Relaxed structures from a DFT study of COOH adsorbed on Ir(111) precovered with 1.9 (EtCp) per nm²

They can include metastable forms and reference structures, such as a clean host or a free molecule. Learned potentials proposed many of the starting structures, and made any amorphous part.

A slab (C22H28Ir150O2), relaxed in rev-vdW-DF2 with the first 100 atoms held:
202
Lattice="13.643 0 0 -6.8215 11.8152 0 0 0 30" pbc="T T F"
Ir 1.364 0.788 6
Ir 4.093 0.788 6
Ir 6.821 0.788 6
Ir 9.55 0.788 6
Ir 12.279 0.788 6
Ir 0 3.151 6
Ir 2.729 3.151 6
Ir 5.457 3.151 6
Ir 8.186 3.151 6
Ir 10.914 3.151 6
Ir -1.364 5.514 6
Ir 1.364 5.514 6
Ir 4.093 5.514 6
Ir 6.822 5.514 6
Ir 9.55 5.514 6
Ir -2.729 7.877 6
Ir 0 7.877 6
Ir 2.729 7.877 6
Ir 5.457 7.877 6
Ir 8.186 7.877 6
Ir -4.093 10.24 6
Ir -1.364 10.24 6
Ir 1.364 10.24 6
Ir 4.093 10.24 6
Ir 6.822 10.24 6
Ir 0 0 8.228
Ir 2.729 0 8.228
Ir 5.457 0 8.228
Ir 8.186 0 8.228
Ir 10.914 0 8.228
Ir -1.364 2.363 8.228
Ir 1.364 2.363 8.228
Ir 4.093 2.363 8.228
Ir 6.822 2.363 8.228
Ir 9.55 2.363 8.228
Ir -2.729 4.726 8.228
Ir 0 4.726 8.228
Ir 2.729 4.726 8.228
Ir 5.457 4.726 8.228
Ir 8.186 4.726 8.228
Ir -4.093 7.089 8.228
Ir -1.364 7.089 8.228
Ir 1.364 7.089 8.228
Ir 4.093 7.089 8.228
Ir 6.821 7.089 8.228
Ir -5.457 9.452 8.228
Ir -2.729 9.452 8.228
Ir 0 9.452 8.228
Ir 2.729 9.452 8.228
Ir 5.457 9.452 8.228
Ir 0 1.575 10.456
Ir 2.729 1.575 10.456
Ir 5.457 1.575 10.456
Ir 8.186 1.575 10.456
Ir 10.914 1.575 10.456
Ir -1.364 3.938 10.456
Ir 1.364 3.938 10.456
Ir 4.093 3.938 10.456
Ir 6.822 3.938 10.456
Ir 9.55 3.938 10.456
Ir -2.729 6.301 10.456
Ir 0 6.301 10.456
Ir 2.729 6.301 10.456
Ir 5.457 6.301 10.456
Ir 8.186 6.301 10.456
Ir -4.093 8.665 10.456
Ir -1.364 8.665 10.456
Ir 1.364 8.665 10.456
Ir 4.093 8.665 10.456
Ir 6.821 8.665 10.456
Ir -5.457 11.027 10.456
Ir -2.729 11.027 10.456
Ir 0 11.027 10.456
Ir 2.729 11.027 10.456
Ir 5.457 11.027 10.456
Ir 1.364 0.788 12.684
Ir 4.093 0.788 12.684
Ir 6.821 0.788 12.684
Ir 9.55 0.788 12.684
Ir 12.279 0.788 12.684
Ir 0 3.151 12.684
Ir 2.729 3.151 12.684
Ir 5.457 3.151 12.684
Ir 8.186 3.151 12.684
Ir 10.914 3.151 12.684
Ir -1.364 5.514 12.684
Ir 1.364 5.514 12.684
Ir 4.093 5.514 12.684
Ir 6.822 5.514 12.684
Ir 9.55 5.514 12.684
Ir -2.729 7.877 12.684
Ir 0 7.877 12.684
Ir 2.729 7.877 12.684
Ir 5.457 7.877 12.684
Ir 8.186 7.877 12.684
Ir -4.093 10.24 12.684
Ir -1.364 10.24 12.684
Ir 1.364 10.24 12.684
Ir 4.093 10.24 12.684
Ir 6.822 10.24 12.684
Ir 9.547 2.346 14.89
Ir -1.361 2.373 14.901
Ir 1.363 2.377 14.904
Ir 4.09 2.375 14.905
Ir 6.821 2.351 14.891
Ir 0.001 4.706 14.921
Ir 2.728 4.723 14.917
Ir 5.439 4.712 14.91
Ir 8.184 4.729 14.89
Ir 10.915 4.72 14.89
Ir -4.08 7.097 14.938
Ir -1.37 7.082 14.907
Ir 1.374 7.085 14.898
Ir 4.093 7.085 14.898
Ir 6.822 7.105 14.901
Ir -2.736 9.44 14.905
Ir 5.472 9.443 14.915
Ir 8.186 9.448 14.908
Ir 0.002 9.468 14.906
Ir 2.732 9.469 14.902
Ir -6.814 11.814 14.907
Ir -4.101 11.813 14.905
Ir -1.356 11.802 14.914
Ir 1.365 11.809 14.914
Ir 4.084 11.805 14.913
Ir 2.725 1.552 17.047
Ir 5.444 1.579 17.044
Ir 9.504 3.928 17.05
Ir 0.007 6.34 17.038
Ir 5.473 6.306 17.05
Ir 8.18 6.26 17.043
Ir 1.367 8.641 17.046
Ir -0.018 1.577 17.075
Ir 10.939 1.583 17.054
Ir 6.831 3.939 17.059
Ir -2.72 6.301 17.116
Ir -1.36 8.656 17.067
Ir 4.096 8.66 17.061
Ir -2.718 11.038 17.053
Ir 5.447 11.041 17.055
Ir 8.184 1.608 17.16
Ir -1.398 3.94 17.211
Ir 2.741 6.343 17.173
Ir -5.462 11.062 17.168
Ir 1.348 3.941 17.257
Ir 4.118 3.933 17.275
Ir -4.067 8.672 17.264
Ir 6.803 8.66 17.27
Ir -0.027 11.028 17.28
Ir 2.75 11.028 17.269
C -1.881 4.531 19.036
C 9.374 0.111 19.248
C 8.197 1.052 19.229
C 1.561 4.842 19.245
O -2.421 5.658 19.237
C 2.762 5.747 19.233
C -5.459 10.472 19.221
C 7.008 0.129 19.276
C 3.457 3.434 19.307
C 1.97 3.466 19.302
C 3.928 4.793 19.272
C -4.681 8.184 19.304
C 7.473 8.166 19.306
C 7.012 9.528 19.265
C -4.264 9.559 19.261
C 0.615 10.571 19.315
C 2.104 10.562 19.304
H 6.887 3.625 19.506
H 4.292 8.139 19.578
H 10.329 0.446 19.66
H 6.05 0.464 19.678
H 4.013 2.601 19.739
H 1.381 2.665 19.749
H 4.892 5.096 19.684
H 0.62 5.204 19.663
H 6.915 7.336 19.741
H -4.092 7.369 19.729
H 2.673 9.749 19.75
H -3.31 9.909 19.663
H 6.056 9.853 19.683
H -1.299 2.935 19.806
H 0.04 9.757 19.76
H 0.469 0.434 20.022
H 2.238 0.434 20.038
H 9.192 2.76 20.06
O -1.669 3.782 20.141
H 1.862 7.502 20.071
C -5.469 11.617 20.223
C 8.296 2.155 20.282
C 2.707 6.832 20.308
C 7.091 3.072 20.445
C 3.983 7.638 20.516
H 6.178 2.515 20.71
H 4.821 7.001 20.839
H 7.277 3.812 21.238
H 8.493 1.657 21.254
H 2.447 6.333 21.264
H 3.839 8.406 21.293
C -5.481 11.135 21.68
H -4.596 10.52 21.905
H 7.27 10.526 21.893
H 1.338 0.172 22.376

A slab (C22H28Ir150O2), relaxed in rev-vdW-DF2 with the first 100 atoms held:
202
Lattice="13.643 0 0 -6.8215 11.8152 0 0 0 30" pbc="T T F"
Ir 1.364 0.788 6
Ir 4.093 0.788 6
Ir 6.821 0.788 6
Ir 9.55 0.788 6
Ir 12.279 0.788 6
Ir 0 3.151 6
Ir 2.729 3.151 6
Ir 5.457 3.151 6
Ir 8.186 3.151 6
Ir 10.914 3.151 6
Ir -1.364 5.514 6
Ir 1.364 5.514 6
Ir 4.093 5.514 6
Ir 6.822 5.514 6
Ir 9.55 5.514 6
Ir -2.729 7.877 6
Ir 0 7.877 6
Ir 2.729 7.877 6
Ir 5.457 7.877 6
Ir 8.186 7.877 6
Ir -4.093 10.24 6
Ir -1.364 10.24 6
Ir 1.364 10.24 6
Ir 4.093 10.24 6
Ir 6.822 10.24 6
Ir 0 0 8.228
Ir 2.729 0 8.228
Ir 5.457 0 8.228
Ir 8.186 0 8.228
Ir 10.914 0 8.228
Ir -1.364 2.363 8.228
Ir 1.364 2.363 8.228
Ir 4.093 2.363 8.228
Ir 6.822 2.363 8.228
Ir 9.55 2.363 8.228
Ir -2.729 4.726 8.228
Ir 0 4.726 8.228
Ir 2.729 4.726 8.228
Ir 5.457 4.726 8.228
Ir 8.186 4.726 8.228
Ir -4.093 7.089 8.228
Ir -1.364 7.089 8.228
Ir 1.364 7.089 8.228
Ir 4.093 7.089 8.228
Ir 6.821 7.089 8.228
Ir -5.457 9.452 8.228
Ir -2.729 9.452 8.228
Ir 0 9.452 8.228
Ir 2.729 9.452 8.228
Ir 5.457 9.452 8.228
Ir 0 1.575 10.456
Ir 2.729 1.575 10.456
Ir 5.457 1.575 10.456
Ir 8.186 1.575 10.456
Ir 10.914 1.575 10.456
Ir -1.364 3.938 10.456
Ir 1.364 3.938 10.456
Ir 4.093 3.938 10.456
Ir 6.822 3.938 10.456
Ir 9.55 3.938 10.456
Ir -2.729 6.301 10.456
Ir 0 6.301 10.456
Ir 2.729 6.301 10.456
Ir 5.457 6.301 10.456
Ir 8.186 6.301 10.456
Ir -4.093 8.665 10.456
Ir -1.364 8.665 10.456
Ir 1.364 8.665 10.456
Ir 4.093 8.665 10.456
Ir 6.821 8.665 10.456
Ir -5.457 11.027 10.456
Ir -2.729 11.027 10.456
Ir 0 11.027 10.456
Ir 2.729 11.027 10.456
Ir 5.457 11.027 10.456
Ir 1.364 0.788 12.684
Ir 4.093 0.788 12.684
Ir 6.821 0.788 12.684
Ir 9.55 0.788 12.684
Ir 12.279 0.788 12.684
Ir 0 3.151 12.684
Ir 2.729 3.151 12.684
Ir 5.457 3.151 12.684
Ir 8.186 3.151 12.684
Ir 10.914 3.151 12.684
Ir -1.364 5.514 12.684
Ir 1.364 5.514 12.684
Ir 4.093 5.514 12.684
Ir 6.822 5.514 12.684
Ir 9.55 5.514 12.684
Ir -2.729 7.877 12.684
Ir 0 7.877 12.684
Ir 2.729 7.877 12.684
Ir 5.457 7.877 12.684
Ir 8.186 7.877 12.684
Ir -4.093 10.24 12.684
Ir -1.364 10.24 12.684
Ir 1.364 10.24 12.684
Ir 4.093 10.24 12.684
Ir 6.822 10.24 12.684
Ir 5.453 0.008 14.911
Ir 8.191 0.002 14.91
Ir 4.114 2.35 14.909
Ir -1.37 2.373 14.904
Ir 1.363 2.359 14.884
Ir 6.818 2.364 14.908
Ir 9.544 2.355 14.889
Ir -0.011 4.719 14.889
Ir 2.729 4.73 14.902
Ir 5.477 4.718 14.913
Ir 8.166 4.724 14.92
Ir 10.911 4.72 14.893
Ir -1.373 7.083 14.896
Ir 1.367 7.114 14.895
Ir 4.098 7.111 14.905
Ir 6.825 7.098 14.894
Ir -2.745 9.445 14.903
Ir 0.015 9.447 14.909
Ir 5.456 9.443 14.936
Ir -5.455 9.454 14.911
Ir 2.731 9.453 14.91
Ir -6.808 11.812 14.926
Ir -4.104 11.806 14.9
Ir 4.09 11.81 14.901
Ir -4.079 7.097 14.953
Ir 9.538 3.929 17.037
Ir 4.056 3.957 17.048
Ir 0.017 6.304 17.039
Ir 2.728 6.27 17.04
Ir -2.722 11.037 17.043
Ir -0.037 11.004 17.031
Ir 5.456 11.074 17.042
Ir 0.001 1.613 17.085
Ir 2.704 1.602 17.063
Ir 8.203 1.585 17.128
Ir 10.917 1.586 17.071
Ir 1.369 3.938 17.074
Ir -2.722 6.3 17.121
Ir 5.46 6.31 17.062
Ir 8.177 6.285 17.062
Ir -1.361 8.652 17.055
Ir 6.821 8.656 17.139
Ir 2.737 11.052 17.137
Ir -1.372 3.955 17.239
Ir 5.433 1.561 17.265
Ir 6.804 3.977 17.338
Ir -4.071 8.659 17.293
Ir 1.325 8.657 17.288
Ir 4.098 8.655 17.279
Ir -5.46 11.075 17.285
C -1.734 4.624 19.064
C 6.356 1.216 19.248
C 7.719 1.823 19.18
O -2.374 5.704 19.244
C 7.313 8.977 19.19
C 2.71 10.478 19.184
C 5.367 2.258 19.311
C 7.488 3.296 19.309
C 3.426 8.194 19.317
C 8.681 8.383 19.279
C 1.518 9.578 19.27
C 3.884 9.556 19.268
C 7.536 10.458 19.273
C -4.694 10.725 19.32
C 6.077 3.576 19.404
C 1.927 8.197 19.351
C -3.962 9.419 19.356
H 6.192 0.208 19.633
H 6.523 6.379 19.613
H 8.26 3.944 19.73
H 8.849 7.378 19.677
H 0.568 9.926 19.681
H 4.832 9.893 19.686
H 6.788 11.133 19.694
H 8.505 1.391 19.811
H 4.379 2.138 19.763
H 1.502 6.144 19.827
H 3.991 7.374 19.764
H 6.544 8.55 19.843
H -1.96 10.041 19.809
H 2.729 11.362 19.834
H -4.261 11.625 19.761
H -0.854 3.194 19.873
H 4.473 4.924 19.859
H 0.101 7.216 19.904
H -2.227 8.292 19.907
C 1.176 7.151 20.141
C -2.679 9.27 20.138
O -1.335 3.992 20.182
C 5.448 4.63 20.287
C 6.302 5.858 20.559
H 7.261 5.593 21.033
H 5.219 4.122 21.246
H 5.78 6.556 21.232
C -2.926 9.386 21.649
C 1.391 7.327 21.651
H 2.456 7.237 21.919
H -3.366 10.36 21.914
H 1.042 8.316 21.987
H -3.611 8.598 21.995
H 0.835 6.56 22.209
H -1.981 9.28 22.204

A slab (C22H28Ir150O2), relaxed in rev-vdW-DF2 with the first 100 atoms held:
202
Lattice="13.643 0 0 -6.8215 11.8152 0 0 0 30" pbc="T T F"
Ir 1.364 0.788 6
Ir 4.093 0.788 6
Ir 6.821 0.788 6
Ir 9.55 0.788 6
Ir 12.279 0.788 6
Ir 0 3.151 6
Ir 2.729 3.151 6
Ir 5.457 3.151 6
Ir 8.186 3.151 6
Ir 10.914 3.151 6
Ir -1.364 5.514 6
Ir 1.364 5.514 6
Ir 4.093 5.514 6
Ir 6.822 5.514 6
Ir 9.55 5.514 6
Ir -2.729 7.877 6
Ir 0 7.877 6
Ir 2.729 7.877 6
Ir 5.457 7.877 6
Ir 8.186 7.877 6
Ir -4.093 10.24 6
Ir -1.364 10.24 6
Ir 1.364 10.24 6
Ir 4.093 10.24 6
Ir 6.822 10.24 6
Ir 0 0 8.228
Ir 2.729 0 8.228
Ir 5.457 0 8.228
Ir 8.186 0 8.228
Ir 10.914 0 8.228
Ir -1.364 2.363 8.228
Ir 1.364 2.363 8.228
Ir 4.093 2.363 8.228
Ir 6.822 2.363 8.228
Ir 9.55 2.363 8.228
Ir -2.729 4.726 8.228
Ir 0 4.726 8.228
Ir 2.729 4.726 8.228
Ir 5.457 4.726 8.228
Ir 8.186 4.726 8.228
Ir -4.093 7.089 8.228
Ir -1.364 7.089 8.228
Ir 1.364 7.089 8.228
Ir 4.093 7.089 8.228
Ir 6.821 7.089 8.228
Ir -5.457 9.452 8.228
Ir -2.729 9.452 8.228
Ir 0 9.452 8.228
Ir 2.729 9.452 8.228
Ir 5.457 9.452 8.228
Ir 0 1.575 10.456
Ir 2.729 1.575 10.456
Ir 5.457 1.575 10.456
Ir 8.186 1.575 10.456
Ir 10.914 1.575 10.456
Ir -1.364 3.938 10.456
Ir 1.364 3.938 10.456
Ir 4.093 3.938 10.456
Ir 6.822 3.938 10.456
Ir 9.55 3.938 10.456
Ir -2.729 6.301 10.456
Ir 0 6.301 10.456
Ir 2.729 6.301 10.456
Ir 5.457 6.301 10.456
Ir 8.186 6.301 10.456
Ir -4.093 8.665 10.456
Ir -1.364 8.665 10.456
Ir 1.364 8.665 10.456
Ir 4.093 8.665 10.456
Ir 6.821 8.665 10.456
Ir -5.457 11.027 10.456
Ir -2.729 11.027 10.456
Ir 0 11.027 10.456
Ir 2.729 11.027 10.456
Ir 5.457 11.027 10.456
Ir 1.364 0.788 12.684
Ir 4.093 0.788 12.684
Ir 6.821 0.788 12.684
Ir 9.55 0.788 12.684
Ir 12.279 0.788 12.684
Ir 0 3.151 12.684
Ir 2.729 3.151 12.684
Ir 5.457 3.151 12.684
Ir 8.186 3.151 12.684
Ir 10.914 3.151 12.684
Ir -1.364 5.514 12.684
Ir 1.364 5.514 12.684
Ir 4.093 5.514 12.684
Ir 6.822 5.514 12.684
Ir 9.55 5.514 12.684
Ir -2.729 7.877 12.684
Ir 0 7.877 12.684
Ir 2.729 7.877 12.684
Ir 5.457 7.877 12.684
Ir 8.186 7.877 12.684
Ir -4.093 10.24 12.684
Ir -1.364 10.24 12.684
Ir 1.364 10.24 12.684
Ir 4.093 10.24 12.684
Ir 6.822 10.24 12.684
Ir 0.008 -0.001 14.909
Ir 9.549 2.348 14.888
Ir -1.361 2.373 14.902
Ir 1.363 2.379 14.907
Ir 4.09 2.376 14.906
Ir 6.821 2.352 14.892
Ir 0 4.706 14.922
Ir 2.728 4.721 14.914
Ir 5.44 4.713 14.908
Ir 8.184 4.729 14.891
Ir 10.915 4.72 14.89
Ir -4.081 7.098 14.94
Ir -1.371 7.082 14.907
Ir 1.371 7.086 14.895
Ir 4.092 7.086 14.899
Ir 6.821 7.105 14.902
Ir -2.737 9.44 14.906
Ir 5.471 9.443 14.914
Ir 8.185 9.448 14.909
Ir 0.002 9.468 14.905
Ir 2.731 9.471 14.906
Ir -4.101 11.814 14.905
Ir -1.357 11.802 14.915
Ir 1.365 11.808 14.91
Ir 4.086 11.805 14.912
Ir 2.726 1.553 17.049
Ir 5.444 1.581 17.047
Ir 9.501 3.926 17.05
Ir 0.006 6.339 17.037
Ir 8.178 6.258 17.044
Ir 1.367 8.641 17.045
Ir -0.017 1.579 17.077
Ir 8.181 1.599 17.14
Ir 10.94 1.583 17.054
Ir 6.831 3.937 17.062
Ir -2.721 6.301 17.117
Ir 2.737 6.335 17.148
Ir 5.472 6.309 17.052
Ir -1.361 8.654 17.067
Ir 4.096 8.659 17.064
Ir -2.72 11.038 17.054
Ir 5.444 11.041 17.055
Ir -1.397 3.94 17.213
Ir -5.462 11.061 17.167
Ir 1.351 3.939 17.269
Ir 4.122 3.933 17.275
Ir -4.07 8.671 17.268
Ir 6.798 8.661 17.272
Ir -0.025 11.022 17.276
Ir 2.751 11.028 17.277
C -1.879 4.53 19.039
C 8.169 1.067 19.208
O -2.423 5.654 19.239
C 2.771 5.777 19.208
C -5.464 10.475 19.222
C 6.995 0.127 19.26
C 9.361 0.151 19.26
C 1.996 3.494 19.317
C 3.486 3.473 19.315
C 3.944 4.836 19.257
C 1.577 4.867 19.258
C -4.697 8.182 19.308
C 7.457 8.172 19.31
C 7.003 9.536 19.266
C -4.273 9.556 19.265
C 0.626 10.578 19.317
C 2.117 10.594 19.317
H 6.037 0.46 19.666
H 10.314 0.505 19.658
H 0.632 5.226 19.671
H 4.906 5.163 19.661
H 6.893 7.347 19.748
H -4.111 7.366 19.734
H -3.319 9.902 19.669
H 6.046 9.866 19.678
H 1.417 2.692 19.774
H 4.049 2.651 19.76
H -1.289 2.937 19.807
H 0.061 9.758 19.764
H 2.697 9.791 19.772
H 0.475 0.448 20.012
H 2.244 0.434 20.033
H 7.273 2.865 19.97
H 9.035 2.879 19.982
H 1.889 7.559 20.006
H 3.659 7.571 19.984
O -1.661 3.781 20.144
C 8.158 2.239 20.181
C 2.78 6.935 20.196
C -5.468 11.624 20.22
C 8.156 1.789 21.648
C 2.797 6.47 21.658
C -5.487 11.15 21.679
H 7.271 1.177 21.881
H 9.048 1.188 21.884
H 1.913 5.857 21.892
H 3.691 5.866 21.877
H -4.609 10.527 21.908
H 7.258 10.551 21.894
H 8.151 2.659 22.321
H 2.799 7.331 22.343
H 1.339 0.191 22.369

A slab (C22H28Ir150O2), relaxed in rev-vdW-DF2 with the first 100 atoms held:
202
Lattice="13.643 0 0 -6.8215 11.8152 0 0 0 30" pbc="T T F"
Ir 1.364 0.788 6
Ir 4.093 0.788 6
Ir 6.821 0.788 6
Ir 9.55 0.788 6
Ir 12.279 0.788 6
Ir 0 3.151 6
Ir 2.729 3.151 6
Ir 5.457 3.151 6
Ir 8.186 3.151 6
Ir 10.914 3.151 6
Ir -1.364 5.514 6
Ir 1.364 5.514 6
Ir 4.093 5.514 6
Ir 6.822 5.514 6
Ir 9.55 5.514 6
Ir -2.729 7.877 6
Ir 0 7.877 6
Ir 2.729 7.877 6
Ir 5.457 7.877 6
Ir 8.186 7.877 6
Ir -4.093 10.24 6
Ir -1.364 10.24 6
Ir 1.364 10.24 6
Ir 4.093 10.24 6
Ir 6.822 10.24 6
Ir 0 0 8.228
Ir 2.729 0 8.228
Ir 5.457 0 8.228
Ir 8.186 0 8.228
Ir 10.914 0 8.228
Ir -1.364 2.363 8.228
Ir 1.364 2.363 8.228
Ir 4.093 2.363 8.228
Ir 6.822 2.363 8.228
Ir 9.55 2.363 8.228
Ir -2.729 4.726 8.228
Ir 0 4.726 8.228
Ir 2.729 4.726 8.228
Ir 5.457 4.726 8.228
Ir 8.186 4.726 8.228
Ir -4.093 7.089 8.228
Ir -1.364 7.089 8.228
Ir 1.364 7.089 8.228
Ir 4.093 7.089 8.228
Ir 6.821 7.089 8.228
Ir -5.457 9.452 8.228
Ir -2.729 9.452 8.228
Ir 0 9.452 8.228
Ir 2.729 9.452 8.228
Ir 5.457 9.452 8.228
Ir 0 1.575 10.456
Ir 2.729 1.575 10.456
Ir 5.457 1.575 10.456
Ir 8.186 1.575 10.456
Ir 10.914 1.575 10.456
Ir -1.364 3.938 10.456
Ir 1.364 3.938 10.456
Ir 4.093 3.938 10.456
Ir 6.822 3.938 10.456
Ir 9.55 3.938 10.456
Ir -2.729 6.301 10.456
Ir 0 6.301 10.456
Ir 2.729 6.301 10.456
Ir 5.457 6.301 10.456
Ir 8.186 6.301 10.456
Ir -4.093 8.665 10.456
Ir -1.364 8.665 10.456
Ir 1.364 8.665 10.456
Ir 4.093 8.665 10.456
Ir 6.821 8.665 10.456
Ir -5.457 11.027 10.456
Ir -2.729 11.027 10.456
Ir 0 11.027 10.456
Ir 2.729 11.027 10.456
Ir 5.457 11.027 10.456
Ir 1.364 0.788 12.684
Ir 4.093 0.788 12.684
Ir 6.821 0.788 12.684
Ir 9.55 0.788 12.684
Ir 12.279 0.788 12.684
Ir 0 3.151 12.684
Ir 2.729 3.151 12.684
Ir 5.457 3.151 12.684
Ir 8.186 3.151 12.684
Ir 10.914 3.151 12.684
Ir -1.364 5.514 12.684
Ir 1.364 5.514 12.684
Ir 4.093 5.514 12.684
Ir 6.822 5.514 12.684
Ir 9.55 5.514 12.684
Ir -2.729 7.877 12.684
Ir 0 7.877 12.684
Ir 2.729 7.877 12.684
Ir 5.457 7.877 12.684
Ir 8.186 7.877 12.684
Ir -4.093 10.24 12.684
Ir -1.364 10.24 12.684
Ir 1.364 10.24 12.684
Ir 4.093 10.24 12.684
Ir 6.822 10.24 12.684
Ir 5.459 0.008 14.9
Ir 8.186 0.021 14.911
Ir 10.916 0.001 14.889
Ir -1.366 2.373 14.903
Ir 1.362 2.366 14.894
Ir 4.098 2.359 14.901
Ir 6.822 2.365 14.913
Ir 9.538 2.353 14.885
Ir -2.729 4.724 14.89
Ir -0.015 4.737 14.927
Ir 2.721 4.733 14.905
Ir 5.469 4.724 14.907
Ir 8.174 4.726 14.899
Ir -4.08 7.098 14.936
Ir -1.361 7.075 14.925
Ir 1.359 7.093 14.904
Ir 4.085 7.088 14.896
Ir 6.824 7.102 14.892
Ir -5.455 9.449 14.913
Ir -2.74 9.437 14.923
Ir 0.01 9.445 14.907
Ir 2.71 9.449 14.911
Ir 5.47 9.44 14.916
Ir -6.814 11.81 14.902
Ir -4.095 11.809 14.896
Ir 4.062 3.944 17.048
Ir 9.529 3.922 17.01
Ir 8.178 6.296 17.037
Ir -0.004 11.022 17.048
Ir 10.921 1.549 17.065
Ir -0.005 1.582 17.084
Ir 2.719 1.583 17.077
Ir 1.37 3.895 17.059
Ir -2.739 6.286 17.11
Ir 2.759 6.287 17.138
Ir 5.445 6.312 17.056
Ir -1.372 8.686 17.051
Ir 4.109 8.681 17.054
Ir 2.745 11.047 17.069
Ir -2.71 11.05 17.052
Ir 5.435 11.051 17.052
Ir 5.438 1.565 17.171
Ir -1.394 3.926 17.209
Ir 6.804 3.976 17.245
Ir 0.018 6.306 17.248
Ir -5.454 11.063 17.157
Ir 8.195 1.548 17.333
Ir -4.065 8.685 17.304
Ir 1.382 8.698 17.268
Ir 6.793 8.667 17.265
C -1.978 4.431 19.03
C 5.964 1.943 19.203
C 6.141 3.428 19.249
O -2.592 5.52 19.242
C 0.91 6.02 19.246
C 2.309 6.566 19.198
C 2.117 8.054 19.244
C -5.462 10.45 19.203
C 8.3 2.467 19.329
C 7.544 3.747 19.288
C -0.041 7.094 19.308
C 7.406 8.183 19.308
C 8.894 8.166 19.322
C 0.715 8.37 19.314
C -4.276 9.529 19.327
C 6.982 9.557 19.267
C 7.354 1.378 19.361
H 5.363 4.083 19.642
H 0.721 5.022 19.648
H 2.902 8.704 19.637
H 2.636 11.219 19.563
H 7.963 4.665 19.704
H -1.034 7.005 19.747
H 6.819 7.372 19.742
H 6.028 9.911 19.66
H -2.68 10.929 19.665
H 0.093 11.146 19.716
H 9.294 2.418 19.776
H -1.316 2.856 19.786
H -4.188 7.334 19.756
H 0.307 9.261 19.787
H -5.471 11.344 19.84
H 5.191 1.52 19.862
H -2.235 9.234 19.903
H 3.342 4.88 20.014
H 4.308 6.363 19.96
O -1.772 3.661 20.121
C -3.042 9.965 20.077
C 7.505 0.134 20.199
C 3.3 5.97 20.186
C 2.1 11.482 20.496
H 9.508 0.449 21.002
H 2.088 10.596 21.148
H 6.986 0.348 21.156
C 2.929 6.258 21.647
C -3.314 10.107 21.581
H -4.093 10.857 21.781
H 1.933 5.858 21.891
H 2.915 7.339 21.851
H -3.645 9.15 22.012
H -2.401 10.421 22.109
H 3.654 5.796 22.334
